Ti2Mn2Al3Ga (I4mm)
functional: MACE-MPA-0 (machine-learned potential)
bulk modulus: 126 GPa

zincblende zinc telluride, -1.2% uniaxial strain along [110]
functional: r2SCAN
energy relative to the unstrained cell: 0.950 meV/atom
uniaxial stress, positive in tension: -0.845 GPa

Zr3TiN4O2 (Cm)
functional: PBEsol
remark: doubtful
static permittivity: 49

Ga2AlZr6N3 (#12)
functional: AM05
density of states within about 0.4 eV of the Fermi level: 0.376 states/eV per atom